Computed values

When O interstitial near the amorphous HfO2/amorphous In2O3 interface (at a depth of 2.5 Å in amorphous HfO2 from interface 1, bonded to 2 Hf + 1 O for q = +2 and to 3 Hf for q = -2) is calculated with HSE06 (remark: one site in one model; a metastable level; includes a wider rearrangement of the stack; the defect moves or rebonds away from this site; not converged with the cell's size; its depth differs with its charge; this method missed its lab check), the -1/-2 trap level above the valence band edge of amorphous In2O3 is 0.13 eV, the depth of the (-1/-2) defect level below the conduction band edge of amorphous In2O3 is 1.90 eV, the -1/-2 trap level above the valence band edge of amorphous HfO2 is 0.41 eV and the depth of the (-1/-2) defect level below the conduction band edge of amorphous HfO2 is 5.14 eV. When the band of the bend of OH bonded to two Hf (mixed with the antisymmetric Hf-O stretch of OH bonded to two Hf; the 3rd highest in wavenumber of 4 such; one mode per cell) at the reacting site after the step O-H* + HfCl4 → O-HfCl3* + HCl on a-HfO2 with 6.7 surface OH sites per nm² (supercell cross-section 1.2 nm²) is calculated with r2SCAN+rVV10 (remark: not checked against measurements; one small patch, and a learned potential made the glass; the product may have lower forms), the infrared intensity per cell for polarization perpendicular to the surface is 11 km/mol. When an O atom (bonded to 2 In and 2 Zn; 3.24 Å from the defect) at an O vacancy (charge +2; the missing O was bonded to 1 In and 3 Zn; nearest metals Zn at 2.4 Å, Zn at 2.5 Å, Zn at 2.7 Å, Zn at 3.1 Å and In at 3.1 Å) in amorphous ternary oxide containing indium and zinc in a mole ratio of 1 to 5 is calculated with r2SCAN (remark: not checked against measurements; a learned potential made the glass; includes a lasting rearrangement of the glass; without the cell's charged background, about 0.2 eV higher per unit of positive charge; with the core hole its sign may differ), the O 1s binding energy shift without final-state effects, relative to the O average in the defect-free film is 0.28 eV and the initial-state ΔBE(O 1s) vs. the same atom without the defect is -0.01 eV. When H_i in a-In-Sn-O (In:Sn = 9:1) (-1 charge state, H–In bond lengths 1.81 Å and 2.16 Å, shortest H···O distance 2.38 Å) is calculated with r2SCAN (remark: a learned potential made the glass; this method's wavenumbers just missed their lab check), the ω_max of H (harmonic) is 1521 1/cm and the QB(H) is -0.42 e. We ran r2SCAN molecular dynamics on the recoil ejection of B from the surface of freestanding 1L h-BN (outermost B held by 3 B-N bonds to the surface, knocked at 25° to the outward normal with a random open azimuth, 21.0 eV recoil, single trajectory, 4.06 nm² slab cell, 0 K) and found that its site-projected magnetic moment of the B (atomic spheres) at 3.34 fs is 0.00 μB, its site-projected magnetic moment of the B (atomic spheres) at 6.62 fs is 0.35 μB, its site-projected magnetic moment of the B (atomic spheres) at 10.61 fs is 0.24 μB, its site-projected magnetic moment of the B (atomic spheres) at 15.41 fs is 0.02 μB, its site-projected magnetic moment of the B (atomic spheres) at 20.91 fs is 0.03 μB and its site-projected magnetic moment of the B (atomic spheres) at 28.61 fs is 0.10 μB. When a nearest-neighbor Be_Ga–V_As pair in CuAu-type InGaAs2 (In and Ga in alternate (001) planes (the real alloy is mostly random), charge +2, Cs symmetry, atom: the defect's Be, with 3 As as neighbours) is calculated with r2SCAN, the highest single-atom vibrational wavenumber with all other atoms frozen is 523 1/cm, the Einstein wavenumber along the intermediate principal axis (all other atoms fixed) is 508 1/cm and the Einstein-oscillator wavenumber ν̃_E for one atom vibrating along its axis of smallest force constant in an otherwise rigid lattice is 296 1/cm. We ran RPBE//rev-vdW-DF2 on NO on Mo(110) with 10.7 preadsorbed CO per nm² (cell cross-section 1.12 nm^2) (remark: the same calculation in rev-vdW-DF2 missed its lab check on clean surfaces) and found that its E_ads (negative if bound) is -1.13 eV and its change in E_ads with respect to the pristine surface (positive = less strongly bound) is 1.84 eV. When randomly distributed substitutional Zn on Cu sites in Cu (Fm-3m, cubic) (mean over directions with stationary atoms, 12.0 defects for every 100 sites of the host lattice) is calculated with LDA + Kubo-Greenwood on PBEsol geometries, the residual resistivity ρ0 is 1.9 uOhm cm and the residual resistivity per unit defect concentration is 0.16 μΩ cm per % of sites. We ran ωB97X-D3(BJ) on the ligand redistribution PtCl2(CO)2(g) + In(CH3)3(g) → Pt(CH3)Cl(CO)2(g) + In(CH3)2Cl(g) and found that its Pt-C distance (new bond, first product) is 2.07 Å, its Mayer's bond order for the new platinum-carbon bond in the first-listed product is 0.87, its first product's Hirshfeld charge on platinum is 0.30 e, its interatomic distance R(In-Cl) of the newly created bond in the second product is 2.36 Å, its Mayer bond order of the new In-Cl bond in the second product is 0.92 and its q(In) (Hirshfeld, second product) is 0.62 e. When the Ir_Ti defect in antiferrodistortive SrTiO3 (charge +2, spin 3/2, about C1 symmetry, nucleus: O with 1 Ir at 1.91 Å, 1 Ti at 2.08 Å and 2 Sr at 2.68 to 2.77 Å, 1.91 Å from the atom with the most spin, mean of 2 alike) is calculated with r2SCAN on HSE06 geometries (remark: some of the distortion may be the host's own), the e²qQ/h for ¹⁷O is -4.92 MHz and the ∫(ρ↑ − ρ↓) dV over the atom's Voronoi cell is 0.197 electrons. When the V_O defect in rutile GeO2 (total magnetic moment 1 μB for q = +1 and 0 μB for q = 0) is calculated with DD-r2SCAN (remark: one charge is never the lowest (negative U); such values missed their lab check), the Eem^vert (e⁻ capture, initial q = +1) is 0.48 eV, the vertical photoionization energy for electron emission from charge state 0 is 3.25 eV, the vertical luminescence energy for valence-band hole capture, initial defect charge 0 is 1.75 eV and the E_opt (vertical), hole photoionization to the valence band from charge +1 is 4.52 eV. We ran HSE06 on r2SCAN geometries on an O atom (bonded to 2 In and 2 Zn; 3.14 Å from the defect) at an O vacancy holding one H (charge +1; as H on metal; the missing O was bonded to 2 In and 2 Zn; nearest metals Zn at 1.9 Å, Zn at 2.2 Å, In at 2.4 Å, In at 2.4 Å and Zn at 3.1 Å) in amorphous ternary oxide containing indium and zinc in a mole ratio of 1 to 3 (remark: such values missed their lab check; a learned potential made the glass) and found that its C_Q(¹⁷O) is 4.04 MHz. When the Si-F pair (Si on Al's site and F off-centre on a vacant Al site) in Al (Fm-3m) (108-site supercell, 3.27 Å apart, on lattice sites 3.99 Å apart, sharing 2 host neighbours, F beside 3 Al) is calculated with RPBE on rescaled r2SCAN geometries (remark: the same calculation in r2SCAN missed its lab check on indium's pairs in Cu and Ag; may include binding to the vacancy beside F), the E_bind (> 0 attractive, < 0 repulsive) is 0.003 eV. We ran transition-state theory with Eckart tunneling on ωB97M-V//ωB97X-D3(BJ) on the gas-phase reaction between NiCl2 and GeH3 yielding NiCl and GeH3Cl by abstraction (remark: not checked against measurements; in ωB97M-V at 300 °C it's limited by collisions, so only an upper bound; overstated, as the saddle lies below the reactants) and found that its log10 k at 100 °C (high-pressure limit, k in cm³ molecule⁻¹ s⁻¹) is -9.5, its log10 k at 200 °C (high-pressure limit, k in cm³ molecule⁻¹ s⁻¹) is -9.4, its log10 k at 300 °C (high-pressure limit, k in cm³ molecule⁻¹ s⁻¹) is -9.4 and its log10 k at 400 °C (high-pressure limit, k in cm³ molecule⁻¹ s⁻¹) is -9.4. When an O atom (of a hydroxyl; neighbours Zn at 2.04 Å (which has 5 O), Zn at 2.04 Å (4 O), Zn at 2.09 Å (4 O); H at 1.002 Å; 1.0 Å from the defect) at interstitial H (charge -1; as a hydroxyl; nearest metals Zn at 2.3 Å, Zn at 2.5 Å, Zn at 2.5 Å, Zn at 2.6 Å and Ga at 2.9 Å) in amorphous phase of In-Ga-Zn-O with 1:1:4 cation stoichiometry is calculated with HSE06 ΔSCF on r2SCAN geometries (remark: a learned potential made the glass; it may ionize in a larger cell; metals trap two of the electrons, and in HSE06 such forms are almost never as stable as charge +1; includes a lasting rearrangement of the glass; without the cell's charged background, about 0.2 eV higher per unit of positive charge), the ΔEB(O 1s) with respect to the pristine-film O average is 1.02 eV. We ran RPBE//r2SCAN+rVV10 on the removal of one surface atom as RuF4(g) on initially bare Ru(10-10), after adsorbing 26.2 F per nm² (0.92 nm² cell) (remark: not checked against measurements; a rebuilt layer, which a real surface needn't reach; an upper bound; its electronic state is in doubt) and found that its removal energy at the easiest site found, with any ligands taken from the surface is 0.35 eV.